Calculated properties

Crystal & Symmetry & Case & Functional & Remark & Result \\
\hline
cubic ZrN & Fm-3m, no. 225 & diffusion of interstitial Cu & optB86b-vdW on r2SCAN geometries & not checked against measurements & Em (3D) 0.81 eV; solution energy at the highest saddle point, relative to bulk Cu 8.02 eV; true interstitial energy above the ground-state configuration on a host lattice site 0.00 eV; Em for the direct interstitial mechanism, solute never residing on a host site 0.81 eV \\
Zr adatom on Al-terminated L12 Al3Zr(110) & - & non-reconstructed surface, lowest-γ termination & PBEsol & the same calculation in r2SCAN missed its lab check on pure metals' adatoms & migration energy Em for motion along [001] 1.14 eV; activation energy for diffusion along [001] (formation + migration), stoichiometric crystal at 300 °C 2.21 eV; migration energy perpendicular to [001] 1.35 eV; activation energy for diffusion perpendicular to [001] (formation + migration), stoichiometric crystal at 300 °C 2.42 eV \\